First-principles data

formula & symmetry & system & theory & result \\
\hline
CdHg2SeTe2 & P3m1 & neutral Te interstitial, 24-atom cell, from the pure elements & PET-OMat-S (machine-learned potential) & formation energy 1.1 eV \\
ordered HfSe₁.₅S₀.₅ & - & isolated sheet & HSE06 & calculated band gap 1.2 eV \\